LAK ΔSCF on r2SCAN geometries gives the nearest metal to an H on metal at an O vacancy holding one H (charge +1) in amorphous InGaZnO4 (cooled at 270 K/ps) (remark: not checked against measurements; a learned potential made the glass; without the cell's charged background, about 0.2 eV higher per unit of positive charge; some sites include a lasting rearrangement of the glass) a core-level Zn 2p binding-energy shift (relative to its element's mean in the defect-free film, lowest of 8 sites where that is Zn) of -0.22 eV and a core-level Zn 2p binding-energy shift (relative to its element's mean in the defect-free film, highest of 8 sites where that is Zn) of 0.88 eV. ωB97M-V/SMD//B3LYP-D4 with 12 explicit outer waters gives the aqueous half-reaction [Fe(NH3)6]³⁺ + e⁻ ⇌ [Fe(NH3)6]²⁺ (remark: the method's mean absolute error on like measurements is 0.19 V) a standard reduction potential vs SHE of 0.81 V.